Calculations on a (010)-oriented surface of silica in #9 (4.4 Å slab) with LDA (remark: doubtful: it includes the strain energy of another functional's geometry) yield a surface energy of 0.7 J/m2. In experiments on SiO2 (phase not stated), the mean surface energy is 0.3 J/m².
With revPBE, we obtain for a (11-20)-oriented surface of CuPt-ordered InP₀.₅As₀.₅ in #160 (4.2 Å slab) (remark: doubtful: it includes the strain energy of another functional's geometry) a surface energy of 0.3 J/m2.
Calculations on a (11-20)-oriented surface of LaH₂F in #191 (4.1 Å slab) with PET-OMat-S (machine-learned potential) yield a surface energy of 0.5 J/m2.
Calculations on a (100)-oriented surface of RuCuAl₄ intermetallic in #97 (12.0 Å slab) with vdW-DF-C09 (remark: doubtful: it includes the strain energy of another functional's geometry) yield a surface energy of 2.0 J/m2.
With PET-OMat-S (machine-learned potential), we obtain for a (11-20)-oriented surface of ordered Sc₀.₅In₀.₅N in #166 (6.6 Å slab) a surface energy of 1.8 J/m2.
Calculations on a (11-20)-oriented surface of CuInSSe in #156 (6.0 Å slab) with PBE yield a surface energy of 0.3 J/m2.
Calculations on a (110)-oriented surface of rutile germanium dioxide in #136 (15.7 Å slab) with PBE+D3(BJ) (remark: doubtful: it includes the strain energy of another functional's geometry) yield a surface energy of 1.2 J/m2.
With PBEsol, we obtain for the (100) surface of TaNbO5 in Pmn21 (5.8 Å film) (remark: doubtful: it includes the strain energy of another functional's geometry) a surface energy of 0.8 J/m2.
Calculations on a (100)-oriented surface of FeCoNi intermetallic in #107 (4.9 Å slab) with revPBE (remark: doubtful: it includes the strain energy of another functional's geometry) yield a surface energy of 2.5 J/m2.
Calculations on a (10-10)-oriented surface of Zr₂CN in #166 (4.7 Å slab) with PET-OMat-S (machine-learned potential) yield a surface energy of 2.9 J/m2.
Calculations on a (100)-oriented surface of indium gallium aluminum phosphide (In₃Ga₂AlP₆) in #5 (12.0 Å slab) with SevenNet-l3i5 (machine-learned potential) yield a surface energy of 0.6 J/m2.
With SevenNet-0 (machine-learned potential), we obtain for a (110)-oriented surface of NiIr intermetallic in #123 (15.1 Å slab) a surface energy of 2.3 J/m2.
Calculations on the (100) surface of Sr2HfSnO6 in I4/m (5.8 Å film) with r2SCAN yield a surface energy of 1.2 J/m2.
Calculations on a (111)-oriented surface of bcc chromium (9.9 Å slab) with PET-OMat-S (machine-learned potential) yield a surface energy of 3.6 J/m2. In the lab, Cr (Im-3m) shows a mean surface energy of 2.3 J/m² (solid at melting point).
With SevenNet-l3i5 (machine-learned potential), we obtain for a (11-20)-oriented surface of ordered CuGa₀.₅In₀.₅O₂ in #164 (4.7 Å slab) a surface energy of 0.7 J/m2.
Calculations on a (100)-oriented surface of lanthanum copper silicide (LaCu₂Si₂) in #139 (6.2 Å slab) with rSCAN (remark: doubtful: it includes the strain energy of another functional's geometry) yield a surface energy of 1.5 J/m2.